A 2D sheet of Bi2Se2Te was studied in HSE06@PBE, where its electron affinity equals 4.5 eV.
Within LDA, a 2D sheet of MoTe2 (molybdenum(IV) telluride) (two monolayers in the same orientation, tellurium above tellurium) is found to have an electron affinity of 4.0 eV.